Calculated properties

- Co9Ni7H4 in P-3m1: r2SCAN meta-GGA mass per unit volume 8.79 g/cc, formation energy ΔEcp relative to the most competing phases 37 meV/atom, cohesive energy 4.20 eV atom⁻¹, total DOS at the Fermi energy 0.70 per eV per atom
- Hf2(CN2)N2 in C2/m: r2SCAN+rVV10 mass per unit volume 6.92 g/cc, formation energy ΔEcp relative to the most competing phases -18 meV/atom, cohesive energy 7.08 eV atom⁻¹
- Al(OH)3 in Cm: r2SCAN+rVV10 mass per unit volume 2.59 g/cc, formation energy ΔEcp relative to the most competing phases 18 meV/atom, cohesive energy 4.67 eV atom⁻¹ [measured: Al(OH)3 (P21/c): cohesive energy = 716.42 kcal/mol (enthalpy of atomisation at 298.15 K); Al(OH)3 (phase not stated): density = 2.4 g/cm³ (288 to 298 K)]
- NaGe2VO6 in C2/c: r2SCAN meta-GGA mass per unit volume 4.53 g/cc, formation energy ΔEcp relative to the most competing phases -3 meV/atom, cohesive energy 5.15 eV atom⁻¹
- Ta2NiOsSe in P4/nmm: r2SCAN+rVV10 mass per unit volume 14.07 g/cc, formation energy ΔEcp relative to the most competing phases 155 meV/atom, cohesive energy 6.96 eV atom⁻¹, total DOS at the Fermi energy 0.68 per eV per atom
- LaAu in Pnma: r2SCAN meta-GGA mass per unit volume 10.10 g/cc, cohesive energy 4.57 eV atom⁻¹, total DOS at the Fermi energy 0.72 per eV per atom
- sodium iron palladium oxide (NaFePd2O6) in C2/m: r2SCAN+U mass per unit volume 5.18 g/cc
- rubidium palladium sulfide (Rb2PdS2) in Immm: r2SCAN+rVV10 mass per unit volume 4.39 g/cc, formation energy ΔEcp relative to the most competing phases -70 meV/atom, cohesive energy 3.52 eV atom⁻¹
- cesium rhenium fluoride (CsReF4) in I4/mcm: r2SCAN+rVV10 mass per unit volume 5.52 g/cc, formation energy ΔEcp relative to the most competing phases 322 meV/atom, cohesive energy 4.34 eV atom⁻¹
- Cs5Co2O6(O2) in C2/m: r2SCAN+U mass per unit volume 4.48 g/cc, formation energy ΔEcp relative to the most competing phases 62 meV/atom
- rubidium zirconium chloride (Rb3Zr2Cl9) in P63/mmc: r2SCAN+rVV10 mass per unit volume 3.21 g/cc, formation energy ΔEcp relative to the most competing phases 14 meV/atom, cohesive energy 4.13 eV atom⁻¹
- ThTi2Si2C in Pmma: r2SCAN meta-GGA mass per unit volume 6.59 g/cc, formation energy ΔEcp relative to the most competing phases 74 meV/atom, cohesive energy 6.16 eV atom⁻¹, total DOS at the Fermi energy 0.50 per eV per atom
- spinel cobalt manganite: r2SCAN+rVV10 mass per unit volume 5.24 g/cc, formation energy ΔEcp relative to the most competing phases -2 meV/atom, cohesive energy 5.22 eV atom⁻¹, total DOS at the Fermi energy 0.09 per eV per atom
- NiRhTe4 in C2/m: r2SCAN+rVV10 mass per unit volume 7.92 g/cc, formation energy ΔEcp relative to the most competing phases 9 meV/atom, cohesive energy 3.81 eV atom⁻¹, total DOS at the Fermi energy 0.37 per eV per atom
- LaPt2In intermetallic in P63/mmc: r2SCAN meta-GGA mass per unit volume 12.13 g/cc, formation energy ΔEcp relative to the most competing phases 5 meV/atom, cohesive energy 5.45 eV atom⁻¹, total DOS at the Fermi energy 0.49 per eV per atom
- sodium permanganate (NaMnO4) in I41/a: r2SCAN meta-GGA mass per unit volume 3.05 g/cc, cohesive energy 4.08 eV atom⁻¹
- WFe2Co3Al4 intermetallic in R-3m: r2SCAN meta-GGA mass per unit volume 8.09 g/cc, formation energy ΔEcp relative to the most competing phases 55 meV/atom, cohesive energy 4.92 eV atom⁻¹, total DOS at the Fermi energy 0.30 per eV per atom
- francium tantalum oxide (Fr2Ta4O11) in P-3m1: r2SCAN meta-GGA mass per unit volume 8.78 g/cc
- tungsten rhenium boride (WRe2B6) in Cmcm: r2SCAN meta-GGA mass per unit volume 12.44 g/cc, formation energy ΔEcp relative to the most competing phases 7 meV/atom, cohesive energy 7.11 eV atom⁻¹, total DOS at the Fermi energy 0.24 per eV per atom
- LiHg in Fd-3m: r2SCAN meta-GGA mass per unit volume 9.31 g/cc, formation energy ΔEcp relative to the most competing phases 46 meV/atom, cohesive energy 1.35 eV atom⁻¹, total DOS at the Fermi energy 0.30 per eV per atom
- hexagonal barium fluoride: r2SCAN+rVV10 mass per unit volume 5.91 g/cc, formation energy ΔEcp relative to the most competing phases 70 meV/atom, cohesive energy 5.49 eV atom⁻¹ [measured: BaF2 (Fm-3m): density = 4.9 g/cm³, cohesive energy = 5.31 eV per atom (heats of formation)]
- D024 HfPd3: r2SCAN meta-GGA mass per unit volume 13.10 g/cc, formation energy ΔEcp relative to the most competing phases -121 meV/atom, cohesive energy 5.55 eV atom⁻¹, total DOS at the Fermi energy 0.15 per eV per atom
- YGa2 intermetallic in P6/mmm: DFT (PBE) mass per unit volume 5.99 g/cc, formation energy ΔEcp relative to the most competing phases -34 meV/atom, cohesive energy 3.81 eV atom⁻¹, total DOS at the Fermi energy 0.41 per eV per atom
- Cu2BeSiTe4 in I-4: r2SCAN+rVV10 mass per unit volume 5.67 g/cc, cohesive energy 3.57 eV atom⁻¹